Q: What does MACE-MPA-0+D3(BJ) (machine-learned potential) give for WMoSe<sub>3</sub>Te in C2/m (remark: without LO-TO splitting)?
A: The highest zone-center phonon is 303 cm-1.

Q: What does DFT (PBEsol) give for Ga<sub>5</sub>PAs<sub>2</sub>Sb<sub>2</sub> in R3m (remark: without LO-TO splitting)?
A: The highest zone-center phonon is 342 cm-1.

Task: estimate the PBE+D3(BJ) result for a sheet of PtS2 in P-3m1 (2 layers) (remark: without LO-TO splitting).
Answer: highest zone-center phonon 338 cm-1

Task: estimate the PET-OMAD-S (machine-learned potential) result for HfTiSi<sub>4</sub> in Amm2 (remark: without LO-TO splitting).
Answer: highest zone-center phonon 446 cm-1

Q: What does DFT (PBEsol) give for CdHgSTe in R3m (remark: without LO-TO splitting)?
A: The highest zone-center phonon is 259 cm-1.

Q: What does PET-OMat-S (machine-learned potential) give for CrTaO<sub>4</sub> in Cmmm (remark: without LO-TO splitting)?
A: The highest zone-center phonon is 791 cm-1.

Task: estimate the SevenNet-l3i5 (machine-learned potential) result for HfZr<sub>2</sub>CN<sub>2</sub> in Immm (remark: without LO-TO splitting).
Answer: highest zone-center phonon 572 cm-1

Q: What does PET-OMAD-S (machine-learned potential) give for Ga4AlP5 in I-4 (remark: without LO-TO splitting)?
A: The highest zone-center phonon is 420 cm-1.